First-principles data

TaF5 adsorbed on bare cubic TaN(100), distorted, coverage 0.65 per nm², intact by vdW-DF2 (remark: distant slab atoms move, so it may depend on the cell's size; the thin slab distorts; the surface is metastable, as it has a lower form) -> min. d(Ta–N), adsorbate Ta to surface N 2.13 Å